compound, symmetry, theory, remark, largest local moment [μB], saturation magnetisation μ_0M_s [T], energy change from FM to the most stable non-FM ordering [meV per magnetic atom]
FeCu₁₅Lu₁₆O₄₈, #1, r2SCAN+U, the magnetic order is undecided, 3.18, 0.00, -9